Calculated properties

At the r²SCAN+rVV10 level, a (111) slab of B2 AlSc shows a surface formation energy of 1.73 J m⁻².

At the r2SCAN level, a (114) slab of B$_{4}$Fe$_{2}$Mn (Immm, No. 71) shows a surface formation energy of 2.21 J m⁻².

When Mo3Si (Pm-3n) is measured, the Young's modulus is 304.11 GPa. According to r2SCAN, A15 Mo$_{3}$Si has a shear modulus G of 140 GPa and an elastic modulus (E) of 357 GPa.

According to r2SCAN, CuHf$_{3}$Si$_{3}$ (C2/m, No. 12) has a magnetic moment of 0.00 μB/atom.

At the r2SCAN level, Dy$_{2}$Ga$_{9}$Ru$_{3}$ (Cmcm, No. 63) shows a volume per atom of 16.5 Å³ per atom.

According to HSE06, CoTi2O5 (Cmcm) (remark: with a line 89% as strong at 171 cm⁻¹) has a wavenumber of the most intense Raman band calculated with HSE06 of 793 cm⁻¹.

At the HSE06 level, SrB2O4 (Pbcn) shows a κ$_{ph}$ at 300 K along the most thermally conductive direction, from the BTE at the HSE06 level of 9.56 W/m-K.

According to r²SCAN+rVV10, K2MnBr5 (I4mm) has a magnetic moment of 0.50 μB/atom.

According to Eliashberg theory (on r²SCAN's linear response, with PBEsol's spin-orbit correction), Hf4NbN4 (I4/m) has a Sommerfeld coefficient γ (r2SCAN, SOC-corrected where applicable) of 9.93 mJ/(mol K²), an anisotropic Eliashberg T$_{c}$ (r2SCAN, with any spin-orbit correction) of 1.8 K, a total EPC strength of 0.49, an isotropic Migdal–Eliashberg critical temperature of 1.6 K, a clean-limit London penetration depth (r2SCAN, with any spin-orbit correction) of 64 nm and a r2SCAN superconducting coherence length in the clean limit, including any spin-orbit correction of 260 nm.

According to r²SCAN+rVV10, Be$_{2}$P$_{3}$SbSn$_{2}$ (C2, No. 5) has a formation energy of -0.19 eV atom⁻¹.

According to Boltzmann equation in r²SCAN+rVV10, Sr2MnAs2 (Ibam) (remark: without scattering by spins) has a max/min LTC anisotropy at 300 K (DFT-r2SCAN + BTE) of 1.67, a κ$_{lat}$ along the lowest-conductivity axis (T = 300 K, BTE, r²SCAN) of 2.24 W/m-K and an average κ$_{lat}$ (r2SCAN+vdW, 300 K) of 2.83 W/m-K.

At the r²SCAN+rVV10 level, As$_{4}$CdMgSn$_{2}$ (I$\bar{4}$, No. 82) shows a volume per atom of 27.6 Å³ per atom.